We ran r2SCAN on Pb2CdSnTe4 (Cccm) (+1.6% uniaxial strain along [100]) and found that its volume per atom is 33 Å^3/atom.
When the chromium platinum fluoride CrPtF6 (P-1, triclinic) is calculated with PBEsol, the bulk elastic modulus is 43 GPa.
We ran PBEsol on monoclinic aluminum orthoniobate (C2/m, monoclinic) (remark: doubtful) and found that its hole effective mass (harmonic mean over directions) is 2.841 mₑ.
When intermetallic Nb2PtLi3 (Pmm2, orthorhombic) is calculated with r2SCAN, the formation enthalpy is 0.1 eV/atom.
When the niobium molybdenum oxide Nb2MoO8 (Cmm2, orthorhombic) (-2.4% uniaxial strain along [010]) is calculated with r2SCAN, the theoretical minimum direct energy gap is 2.126 eV.
We ran PET-OMAD-S+D3(BJ) (machine-learned potential) on Hg2Zn3Se3Te2 (Cm) (remark: without LO-TO splitting) and found that its highest optical phonon frequency at Γ is 225 cm^-1.
When intermetallic CrRu2 (C2/m, monoclinic) (+2.4% biaxial strain in the (001) plane) is calculated with PET-OMat-S (machine-learned potential), the total energy per atom referenced to zero strain is 20.63 meV atom⁻¹ and the average in-plane stress (σxx + σyy)/2 (tensile > 0) is 10.04 GPa.
When intermetallic Fe7Sn (I4/mmm, tetragonal) is calculated with PET-OMat-S (machine-learned potential), the volume per atom is 13 Å^3/atom.